ScMgNi5 [P-3m1] by r2SCAN => formation energy -0.31 eV/atom